Computed values

Crystal & System & Theory & Remark & E$_{mix}$ (reference: TaS$_{2}$ and TaTe$_{2}$ sheets of the same type) [meV/atom] \\
\hline
Ta$_{4}$Te$_{5}$S$_{3}$ & two-dimensional structure & DFT-PBEsol & doubtful: the cell and its end members may not have kept one structure & -21.14 \\